| crystal | space group | system | method | remark | result |
|---|---|---|---|---|---|
| RhSi | Pnma | Cu_Rh | LAK + defect scattering theory | not checked against measurements; only the initial slope, as a whole at.% may add far less | average residual resistivity per at.% over crystal directions, dilute limit 93.6 μΩ cm per at.% |
| Si(111), with one OH on each top Si atom | - | reaction O-H* + MoO2Cl2 → O-MoO2Cl* + HCl (first ligand exchange), cell cross-section 1.15 nm² parallel to the surface | transition-state theory on HSE06-D3(BJ)//r²SCAN+rVV10 | r2SCAN+rVV10 missed its lab check on barriers | log₁₀ of the first-order rate constant for reaction from the adsorbed state, in s⁻¹, at 300 °C 6.4; log₁₀ of the first-order rate constant for reaction from the adsorbed state, in s⁻¹, at 400 °C 7.4 |
| clean NiAl(110) slab | - | N atom (bonded to 2 C and Sn) of intact adsorbed Sn(NMe2)4, adsorbed at a surface density of 1.08 × 10¹⁴ per cm² | r²SCAN on r²SCAN+rVV10 geometries | partly dissociated, with a bond stretched by over 18%; the hole is probably overscreened in this small cell; a charge-transfer final state, so the main line may lie higher | Bader charge on core-ionised N, counting the hole's positive charge -1.18 e; ΔN_Bader of the adsorbate (core-hole state minus ground state, overestimates charge transfer) 0.68 |
| Zn₁₃Rh | C2/m | - | optB88-vdW//rev-vdW-DF2 | not checked against measurements | harmonic formation enthalpy at 298 K -0.119 eV/atom |
| amorphous InGaZnO₄ | - | O atom (bonded to 1 Ga and 2 Zn; to 1 In, 1 Ga and 1 Zn without the defect; 3.83 Å from the defect) at an O vacancy holding one H (charge -1; as H on metal; the missing O was bonded to 1 In and 2 Ga; nearest metals Ga at 1.5 Å, Zn at 1.6 Å, Zn at 2.3 Å, Ga at 2.5 Å and Ga at 3.0 Å) | LAK on r²SCAN geometries | such values missed their lab check; a learned potential made the glass; metals trap two of the electrons, and in HSE06 such forms are almost never as stable as charge +1 | oxygen-17 quadrupolar coupling C_Q 4.19 MHz |
| the gas-phase dissociative ionization e⁻ + SiH3(NMe2) → SiH2(NMe2)⁺ + H + 2 e⁻ | - | - | CCSD(T)//ωB97X-D3(BJ) | not checked against measurements | thermodynamic threshold energy at 0 K 10.01 eV |
| CH3CCH adsorbed on Al/Sc-terminated Al3Sc(111) | - | - | rev-vdW-DF2 | - | d_min(C–Al), adsorbate C to surface Al 2.02 angstrom; d_min(C–Sc), adsorbate C to surface Sc 2.40 angstrom; C–H bond length in the adsorbate 1.10 angstrom; d_max(C-C) within the adsorbate 1.51 angstrom |
| fluorinated w-ZnO(101̄0) (11.9 F/nm²) | - | reaction Zn(PMe3)2* + 2 F* → Zn vacancy + ZnF2(PMe3)2(g) at a top Zn atom (originally bonded to 4 F and 1 O), simulation cell with a 1.34 nm² cross-section parallel to the surface | HSE06-D3(BJ)//r²SCAN+rVV10 | not checked against measurements; a state may be metastable; the surface is metastable, as it has a lower form | etch product desorption energy 3.63 eV |
| gaseous NbBr5 | - | 10 Pa in 100 Pa of N2 | ωB97M-V//PBE0-D3(BJ) | not checked against measurements | log10 of the thermodynamic equilibrium fraction of formula units found as monomers at T = 100 °C 0.0; log10 of the thermodynamic equilibrium fraction of formula units found as monomers at T = 200 °C 0.0; log10 of the thermodynamic equilibrium fraction of formula units found as monomers at T = 300 °C 0.0; log10 of the thermodynamic equilibrium fraction of formula units found as monomers at T = 400 °C 0.0 |
| rhombohedral YOF | R-3m | Si on O's site | G0W0@r²SCAN + r²SCAN relaxation energies | a charge may not be stable; the carriers may be the host's own; the host's gap may be too narrow; the carriers probably lie mostly on the host's atoms; not converged with the cell's size; not checked against measurements | E(2−/3−) - E_VBM 7.28 eV |
| cubic In₂O₃ | - | Ga_In, q = +1, S = 1/2, 6-fold coordinated In site with a mean O–In distance of 2.18 Å, approximate C1 symmetry | PBEsol on HSE06 geometries | - | total spin-up minus spin-down population of the Ga atoms -0.01 electrons; total spin-up minus spin-down population of the In atoms -0.01 electrons; total spin-up minus spin-down population of the O atoms 1.02 electrons |
| SiMe4 adsorbed on hydroxylated monoclinic ZrO2(-111), with 4.5 bridging OH per nm² | - | coverage 0.75 per nm², intact | RPBE-D3//r²SCAN+rVV10 | not checked against measurements | adsorption energy, negative when adsorption is favourable -0.62 eV |
| transition state in the aqueous cleavage of the Ga-O bond of Ga(OH)F(H2O)-OGa(OH)2(H2O) (a cluster model of Ga2O3) by OH⁻ | - | 3 further explicit waters, etchant at 1 mol/L, hydrolysis; at this point: Ga-O breaks | B3LYP-D4/C-PCM | - | distance between the central Ga and the leaving O 2.724 angstrom; imaginary frequency magnitude 83 1/cm |
| α-cristobalite SiO₂ cut along the (101) plane and hydroxylated to 4.9 Q³ Si–OH groups per nm² | - | etch step (*O)3Si(CH3) + HF(g) → (*O)3SiF + CH4(g) (HF replacing CH3), computational cell spanning 1.63 nm² in the surface plane | r²SCAN+rVV10 | - | zero-point energy correction to the barrier relative to the adsorbed reactant -0.09 eV; zero-point energy correction to the TS energy with respect to the isolated reactants 0.00 eV; ΔZPE_ads (before reaction) 0.09 eV; ZPVE term in ΔEr (sep. reactants → sep. products) 0.05 eV |
| adsorbed Ta cluster of size n = 5 on Mo(110) | - | lowest total energy among the structures sampled, no cluster-surface reaction | RPBE | the same calculation in r2SCAN+rVV10 missed its lab check | Eb/n relative to isolated adatoms (positive = attractive) 0.57 eV; energy cost of splitting off one atom as an isolated adatom 0.49 eV; energy per atom above the bulk-metal reference 0.50 eV; mean adsorption energy per atom relative to free atoms (positive = exothermic) 6.98 eV; fragmentation energy into adsorbed clusters of 3 and 2 atoms 0.97 eV |
| clean adatom-covered Ge(111)-(2×2) surface | - | reaction BH3(g) → BH2* + H* (dissociative adsorption; BH2 goes to the Ge rest atom and H to the Ge adatom) at an adatom and the nearest rest atom (bare Ge and bare Ge), cell cross-section 1.66 nm² parallel to the surface | transition-state theory on HSE06-D3(BJ)//r²SCAN+rVV10 | r2SCAN+rVV10 missed its lab check on barriers; other bonds change too | lg(r/s⁻¹) per free surface site, gas → TS, 1 Torr, 400 °C 4.6; lg(r/s⁻¹) per free surface site, gas → TS, 1 Torr, 500 °C 4.3; log₁₀ of the first-order rate constant for reaction from the adsorbed state, in s⁻¹, at 300 °C 3.8; log₁₀ of the first-order rate constant for reaction from the adsorbed state, in s⁻¹, at 400 °C 5.0; log₁₀ of the first-order rate constant for reaction from the adsorbed state, in s⁻¹, at 500 °C 6.0 |
| V_O point defect in a suspended SnO monolayer | - | - | dielectric-dependent range-separated hybrid r²SCAN | such values missed their lab check | E(+/0) - E_VBM 2.41 eV; E_CBM - E(+/0) 3.21 eV; (+1/0) charge transition level relative to the vacuum level -4.64 eV; E(0/−) - E_VBM 4.03 eV; E_CBM - E(0/−) 1.59 eV; (0/-1) charge transition level relative to the vacuum level -3.02 eV |
| the asymmetric 68° grain boundary (6 1 -13)/(-6 5 -7) in D022 Al3Ti | - | - | DFT (r2SCAN) | - | excess volume divided by interface area, δV 0.34 angstrom; minimum Al–Al separation 2.46 angstrom; closest Al-Ti approach 2.57 angstrom; minimum Ti–Ti separation 2.85 angstrom |
| Si-terminated IrSi(011) slab with N substituted at one Si site 1.5 Å below the surface | - | shortest axis b, longest axis c, nitrogen relaxes out of the lattice site | BEEF-vdW on rescaled rev-vdW-DF2 geometries | the same calculation in rev-vdW-DF2 missed its lab check on pure metals | ΔE_sub (N from NH₃(g) − 3/2 H₂(g), Si to Si(s)) 4.36 eV; ΔE_seg (this site minus the equivalent site at 4.5 Å depth) -0.84 eV |
| reaction MoF6(g) + 7 SiH3Cl(g) → MoSi2(s) + 3/2 SiF4(g) + 7/2 SiCl2(g) + 21/2 H2(g) | - | - | ωB97M(2) with measured sublimation enthalpies and rev-vdW-DF2's formation energy of the solid | the same calculation in ωB97M-V missed its lab check | ΔrH(298 K) -4.91 eV |
| the aqueous cleavage of the Si-N bond of Si(NHSiH3)F2-NHSiH3 (a cluster model of silicon nitride) by water (helped by H3PO4) | - | 3 further explicit waters, etchant at 1 mol/L, associative path | ωB97M-V/SMD//B3LYP-D4 | this method missed its lab check; the change with temperature is unreliable; ωB97M-V's Si-N barriers are far below those from measured etch rates | largest free energy barrier at 80 °C measured from the reactants or any preceding minimum 64.0 kJ/mol; log10(k_Eyring/s⁻¹) per bond at 80 °C with 1 mol/L etchant 3.4; largest free energy barrier at 160 °C measured from the reactants or any preceding minimum 68.4 kJ/mol; log10(k_Eyring/s⁻¹) per bond at 160 °C with 1 mol/L etchant 4.7 |
| amorphous multicomponent oxide with In, Ga and Zn cations in a mole ratio of 3:1:1 | - | O atom (bonded to 4 In; 3.12 Å from the defect) at interstitial H (charge -1; as a hydroxyl; nearest metals In at 2.5 Å, Zn at 2.7 Å, In at 2.7 Å, In at 2.8 Å and Zn at 3.1 Å) | DFT (r2SCAN) | not checked against measurements; a learned potential made the glass; it may ionize in a larger cell; metals trap two of the electrons, and in HSE06 such forms are almost never as stable as charge +1; without the cell's charged background, about 0.2 eV higher per unit of positive charge; with the core hole its sign may differ | O 1s BE shift (initial state only) vs. mean O BE of the defect-free film -0.07 eV; O 1s binding energy shift without final-state effects, relative to the same atom in the absence of the defect 0.03 eV |
| AlCo | Pm3̄m | free-standing [111] NW (diameter 0.84 nm), 24-atom Al₁₂Co₁₂ repeat unit, axial transport at 300 K, atomic-sphere projection | DFT-PBEsol | - | proportion of the total ballistic conductance G_bal on atoms with reduced coordination 87.0 % |
| InPd₅P | P4/mmm | r2SCAN-optimized geometry | r²SCAN + Boltzmann transport with a constant mean free path | this method missed its lab check; a component's sign depends on the scattering that is assumed; the bands' parts of the mean Hall coefficient nearly cancel, so unequal scattering could change even its sign | weak-field ordinary Hall coefficient at 295 K with the magnetic field along the a axis -2.52 ×10⁻¹⁰ m³/C; low-field ordinary RH (295 K, H ∥ c) 5.68 ×10⁻¹⁰ m³/C; 295 K ordinary Hall coeff. (low field, avg. over directions, − for electrons, + for holes) 0.218 ×10⁻¹⁰ m³/C |